Computed values

K2Ga3 (I4/mmm) by DFT (r2SCAN) => me* (DOS) 0.74 m_0, effective density of states in the conduction band at 300 K 1.6e+19 per cm³, CB1–CB2 separation 0.50 eV, valence-band hole effective mass 0.99 m_0, DOS effective mass m*_DOS (holes) 2.6 m_0, effective density of states in the valence band at 300 K 1e+20 per cm³
AcSnF7 (P2_1) by r²SCAN shifted to the HSE06 gap => direct absorption edge (α = 1 μm⁻¹) 7.81 eV, theoretical onset energy in excess of the band gap Eg 0.26 eV, direct absorption edge (α = 10 μm⁻¹) 8.51 eV, direct optical absorption coefficient α at λ = 589 nm 0.00 per μm, ideal solar cell efficiency for a 0.5 μm thick absorber with direct absorption only 0.0 %
Nb4AlC2S (P-6m2) by DFT (r2SCAN) => E_form -0.75 eV atom⁻¹
KPuO2(NO3)3 (C2/c) by r²SCAN+U => μ_0M_s 0.10 T
Y(SeO3)2 (P21/c) by hybrid DFT (HSE06) => magnitude of the largest O magnetic moment within atomic spheres 0.18 Bohr magnetons
Sr2Au4GaSi3 (P-4m2) by DFT (r2SCAN) => intraband plasma frequency 5.45 eV, Fermi-surface rms average of vF 8.02 ×10⁵ m/s, ρ0λ product 13.5 ×10⁻¹⁶ Ω m², lowest Drude plasma frequency 4.83 eV, maximum plasma energy ħω_p 5.73 eV, ρλ along the most favorable axis 12.1 ×10⁻¹⁶ Ω m²
Zr2AlN (P6_3/mmc) by DFT (r2SCAN) => average interband contribution to Im(ε) in the 800–2500 nm range 23
Zr2Cr3Mn (C2/m) by DFT (r2SCAN) => manganese site moment 3.11 Bohr magnetons